First-principles data

Ag3BO3 in P63/mmc | r2SCAN+rVV10 | permittivity at 633 nm (ε1) 5.1 | permittivity at 633 nm (ε2) 1.6
PdSbTe in P21/c | r2SCAN+rVV10 | states at Fermi level with spin-orbit coupling 0.47 per eV per atom
TaIr2Cu in I4/mmm | DFT-r2SCAN | interband ε2 (3 eV) 24 | interband ε2 (5 eV) 15
Sc5S7 in C2/m | DFT-r2SCAN | shear modulus 47.3 GPa | Young's modulus 121 GPa | Poisson ratio 0.28 | density 3.22 g/cm³ | hydrostatic bulk modulus 89.9 GPa | universal anisotropy index 0.63
C12H9O3PSe in R3c | r2SCAN+rVV10 | distance to the next valence band 0.00 eV
CdAg2Br2Cl2 in Pmn21 | r2SCAN+rVV10 shifted to the HSE06 gap | refractive index at 589 nm (along a) 1.95 | refractive index at 589 nm (along b) 1.96 | refractive index at 589 nm (along c) 2.04
Ba2Ir3Al9 intermetallic in Cmcm | DFT-r2SCAN | resistivity times mean free path along worst axis 146 ×10⁻¹⁶ Ω m²
HgTh2N2 in I4/mmm | DFT-HSE06 | theoretical band gap 0.00 eV